First-principles data

| Formula | Space group | Functional | Result |
|---|---|---|---|
| Eu1 P1 Pd1 | P6₃/mmc, No. 194 | DFT (r2SCAN) | Eu root mean square displacement (1D RMSD) at 298 K 0.090 angstrom; Pd root mean square displacement (1D RMSD) at 298 K 0.088 angstrom; P root mean square displacement (1D RMSD) at 298 K 0.093 angstrom |
| UO₂(O₂)·4H₂O | C2/c, No. 15 | r2SCAN+rVV10 | U root mean square displacement (1D RMSD) at 298 K 0.109 angstrom; O root mean square displacement (1D RMSD) at 298 K 0.147 angstrom; H root mean square displacement (1D RMSD) at 298 K 0.190 angstrom |
| Fe1 O8 P2 Sn1 | P2₁/m, No. 11 | r2SCAN+U | Fe root mean square displacement (1D RMSD) at 298 K 0.086 angstrom; Sn root mean square displacement (1D RMSD) at 298 K 0.068 angstrom; P root mean square displacement (1D RMSD) at 298 K 0.071 angstrom; O root mean square displacement (1D RMSD) at 298 K 0.090 angstrom |
| Ho2Ti2O7 | Fd-3m | DFT (r2SCAN) | Ho root mean square displacement (1D RMSD) at 298 K 0.114 angstrom; Ti root mean square displacement (1D RMSD) at 298 K 0.098 angstrom; O root mean square displacement (1D RMSD) at 298 K 0.077 angstrom |
| B2 Co3 Ho1 | P6/mmm, No. 191 | DFT (r2SCAN) | Ho root mean square displacement (1D RMSD) at 298 K 0.065 angstrom; Co root mean square displacement (1D RMSD) at 298 K 0.058 angstrom; B root mean square displacement (1D RMSD) at 298 K 0.070 angstrom |
| PbS | Pnma | r2SCAN+rVV10 | Pb root mean square displacement (1D RMSD) at 298 K 0.131 angstrom; S root mean square displacement (1D RMSD) at 298 K 0.124 angstrom |
| Ag1 In1 S2 | Pna2₁, No. 33 | DFT (r2SCAN) | Ag root mean square displacement (1D RMSD) at 298 K 0.184 angstrom; In root mean square displacement (1D RMSD) at 298 K 0.124 angstrom; S root mean square displacement (1D RMSD) at 298 K 0.130 angstrom |
| VPd3 | Pm-3m | DFT (r2SCAN) | V root mean square displacement (1D RMSD) at 298 K 0.077 angstrom; Pd root mean square displacement (1D RMSD) at 298 K 0.072 angstrom |
| La1 Li1 S2 | P2₁/c, No. 14 | DFT (r2SCAN) | Li root mean square displacement (1D RMSD) at 298 K 0.151 angstrom; La root mean square displacement (1D RMSD) at 298 K 0.086 angstrom; S root mean square displacement (1D RMSD) at 298 K 0.095 angstrom |
| Cd1 Li2 O4 Si1 | Pmn2₁, No. 31 | DFT (r2SCAN) | Li root mean square displacement (1D RMSD) at 298 K 0.104 angstrom; Cd root mean square displacement (1D RMSD) at 298 K 0.095 angstrom; Si root mean square displacement (1D RMSD) at 298 K 0.072 angstrom; O root mean square displacement (1D RMSD) at 298 K 0.088 angstrom |
| In1 Lu1 O3 | P6₃cm, No. 185 | DFT (r2SCAN) | Lu root mean square displacement (1D RMSD) at 298 K 0.064 angstrom; In root mean square displacement (1D RMSD) at 298 K 0.065 angstrom; O root mean square displacement (1D RMSD) at 298 K 0.076 angstrom |
| Sr2Al(CO3)F5 | P21/c | DFT (r2SCAN) | Sr root mean square displacement (1D RMSD) at 298 K 0.089 angstrom; Al root mean square displacement (1D RMSD) at 298 K 0.081 angstrom; C root mean square displacement (1D RMSD) at 298 K 0.087 angstrom; O root mean square displacement (1D RMSD) at 298 K 0.105 angstrom; F root mean square displacement (1D RMSD) at 298 K 0.118 angstrom |
| Cu1 Mg1 O2 | Cmme, No. 67 | DFT (r2SCAN) | Cu root mean square displacement (1D RMSD) at 298 K 0.067 angstrom; Mg root mean square displacement (1D RMSD) at 298 K 0.070 angstrom; O root mean square displacement (1D RMSD) at 298 K 0.071 angstrom |
| wurtzite-stannite Cu₂CdGeSe₄ | - | DFT (r2SCAN) | Cu root mean square displacement (1D RMSD) at 298 K 0.136 angstrom; Cd root mean square displacement (1D RMSD) at 298 K 0.132 angstrom; Ge root mean square displacement (1D RMSD) at 298 K 0.097 angstrom; Se root mean square displacement (1D RMSD) at 298 K 0.106 angstrom |
| Cd2 Na3 O6 Sb1 | C2/m, No. 12 | DFT (r2SCAN) | Na root mean square displacement (1D RMSD) at 298 K 0.114 angstrom; Cd root mean square displacement (1D RMSD) at 298 K 0.079 angstrom; Sb root mean square displacement (1D RMSD) at 298 K 0.063 angstrom; O root mean square displacement (1D RMSD) at 298 K 0.081 angstrom |
| zircon-type DyAsO₄ | - | DFT (r2SCAN) | Dy root mean square displacement (1D RMSD) at 298 K 0.064 angstrom; As root mean square displacement (1D RMSD) at 298 K 0.062 angstrom; O root mean square displacement (1D RMSD) at 298 K 0.090 angstrom |
| Fe3Co | Cmmm | DFT (r2SCAN) | Fe root mean square displacement (1D RMSD) at 298 K 0.060 angstrom; Co root mean square displacement (1D RMSD) at 298 K 0.059 angstrom |
| CrMnAs | P4/nmm | DFT (r2SCAN) | Cr root mean square displacement (1D RMSD) at 298 K 0.090 angstrom; Mn root mean square displacement (1D RMSD) at 298 K 0.104 angstrom; As root mean square displacement (1D RMSD) at 298 K 0.086 angstrom |
| Mg1 O1 | Ibam, No. 72 | DFT (r2SCAN) | Mg root mean square displacement (1D RMSD) at 298 K 0.070 angstrom; O root mean square displacement (1D RMSD) at 298 K 0.071 angstrom |
| SrLaAl3O7 | Cmm2 | DFT (r2SCAN) | Sr root mean square displacement (1D RMSD) at 298 K 0.084 angstrom; La root mean square displacement (1D RMSD) at 298 K 0.075 angstrom; Al root mean square displacement (1D RMSD) at 298 K 0.068 angstrom; O root mean square displacement (1D RMSD) at 298 K 0.088 angstrom |
| Cr2 Ni1 O4 | Ima2, No. 46 | r2SCAN+U | Ni root mean square displacement (1D RMSD) at 298 K 0.070 angstrom; Cr root mean square displacement (1D RMSD) at 298 K 0.059 angstrom; O root mean square displacement (1D RMSD) at 298 K 0.070 angstrom |
| Cr2 Mn1 O6 Sn1 | R3, No. 146 | r2SCAN+U | Mn root mean square displacement (1D RMSD) at 298 K 0.073 angstrom; Cr root mean square displacement (1D RMSD) at 298 K 0.055 angstrom; Sn root mean square displacement (1D RMSD) at 298 K 0.055 angstrom; O root mean square displacement (1D RMSD) at 298 K 0.068 angstrom |
| La1 Mg3 Sb3 | R3̄, No. 148 | r2SCAN+rVV10 | La root mean square displacement (1D RMSD) at 298 K 0.097 angstrom; Mg root mean square displacement (1D RMSD) at 298 K 0.115 angstrom; Sb root mean square displacement (1D RMSD) at 298 K 0.101 angstrom |
| F1 Pr1 S1 | P4/nmm, No. 129 | DFT (r2SCAN) | Pr root mean square displacement (1D RMSD) at 298 K 0.071 angstrom; S root mean square displacement (1D RMSD) at 298 K 0.079 angstrom; F root mean square displacement (1D RMSD) at 298 K 0.091 angstrom |
| Ba1 Br1 F5 Pb2 | P4/nmm, No. 129 | DFT (r2SCAN) | Ba root mean square displacement (1D RMSD) at 298 K 0.113 angstrom; Pb root mean square displacement (1D RMSD) at 298 K 0.107 angstrom; Br root mean square displacement (1D RMSD) at 298 K 0.155 angstrom; F root mean square displacement (1D RMSD) at 298 K 0.131 angstrom |
| pyrochlore Tl₂Mn₂O₇ | - | r2SCAN+U | Tl root mean square displacement (1D RMSD) at 298 K 0.086 angstrom; Mn root mean square displacement (1D RMSD) at 298 K 0.056 angstrom; O root mean square displacement (1D RMSD) at 298 K 0.077 angstrom |
| In1 Sc2 | P6₃/mmc, No. 194 | DFT (r2SCAN) | Sc root mean square displacement (1D RMSD) at 298 K 0.100 angstrom; In root mean square displacement (1D RMSD) at 298 K 0.091 angstrom |
| Ca2TiSnSi2O10 | P-1 | DFT (r2SCAN) | Ca root mean square displacement (1D RMSD) at 298 K 0.117 angstrom; Ti root mean square displacement (1D RMSD) at 298 K 0.065 angstrom; Sn root mean square displacement (1D RMSD) at 298 K 0.060 angstrom; Si root mean square displacement (1D RMSD) at 298 K 0.061 angstrom; O root mean square displacement (1D RMSD) at 298 K 0.081 angstrom |
| Ga2 O4 Zn1 | Imma, No. 74 | DFT (r2SCAN) | Zn root mean square displacement (1D RMSD) at 298 K 0.072 angstrom; Ga root mean square displacement (1D RMSD) at 298 K 0.061 angstrom; O root mean square displacement (1D RMSD) at 298 K 0.068 angstrom |
| Hf1 O6 Sn1 Ti1 | P4₂nm, No. 102 | DFT (r2SCAN) | Hf root mean square displacement (1D RMSD) at 298 K 0.063 angstrom; Ti root mean square displacement (1D RMSD) at 298 K 0.066 angstrom; Sn root mean square displacement (1D RMSD) at 298 K 0.056 angstrom; O root mean square displacement (1D RMSD) at 298 K 0.073 angstrom |
| Ba2 O6 Ru1 Sc1 | Fm3̄m, No. 225 | DFT (r2SCAN) | Ba root mean square displacement (1D RMSD) at 298 K 0.073 angstrom; Sc root mean square displacement (1D RMSD) at 298 K 0.062 angstrom; Ru root mean square displacement (1D RMSD) at 298 K 0.049 angstrom; O root mean square displacement (1D RMSD) at 298 K 0.079 angstrom |
| Fe4 Ni1 O8 Zn1 | R3m, No. 160 | r2SCAN+U | Zn root mean square displacement (1D RMSD) at 298 K 0.074 angstrom; Ni root mean square displacement (1D RMSD) at 298 K 0.076 angstrom; Fe root mean square displacement (1D RMSD) at 298 K 0.070 angstrom; O root mean square displacement (1D RMSD) at 298 K 0.074 angstrom |